First-principles data

B2 RuGa in Pm3̄m, (111) surface plane by r2SCAN -> work function 4.8 eV
WSe2, doped with 10^20.51 cm⁻³ Nb, grown at 1100 °C with anion share 0.55 by HSE06 defect energies in mass action (remark: an upper limit) -> log10 of the compensating charge per cm³ 12
compound CuZn (B₂) with zinc richness equal to 0.7 by PBE (five facets) -> share of {100} facets 9.60 %, share of the leading facets 54.2 %, spread of the work function 145 meV, mean surface stress 1.14 N/m
rhombohedral Cu₂RhIrO₄ in R3̄m, H interstitial defect (Hᵢ) by the study of a defect (r2SCAN, against HSE06's band edges) -> defect's formation energy in mid-gap, under the growth that favours it 1.63 eV, formation energy of interstitial H⁺ at the valence-band top 1.02 eV